formula & symmetry & case & functional & remark & result \\
\hline
ScCrVSe4 & No. 8 & - & r2SCAN meta-GGA & without scattering by spins & lattice thermal conductivity κa at 300 K from r2SCAN BTE calculations 4.59 W/(m K); κph(300 K) parallel to b from the Peierls–Boltzmann equation at the r²SCAN level 7.47 W/(m K); r2SCAN BTE lattice thermal conductivity along c at 300 K 4.96 W/(m K); isotopically pure average lattice thermal conductivity at 300 K (r2SCAN, BTE) 5.95 W/(m K); κL along the highest-κ direction at 300 K (r2SCAN, BTE) 7.47 W/(m K) \\
MnFe4Ga & P-1 & (11-1) surface & r2SCAN meta-GGA & - & WF 4.2 eV \\
1T-LiTiSe2 & - & - & r²SCAN+rVV10 & - & a-axis plasma energy ħω_p 1.91 eV; ωp (E ∥ b) 1.91 eV; unscreened plasma frequency along c 0.79 eV; ωp (maximum over directions) 1.91 eV \\
LiZnPS4 & I-4 & - & perturbation theory (r²SCAN) & - & optical dielectric constant (AMSET input) 4.6 \\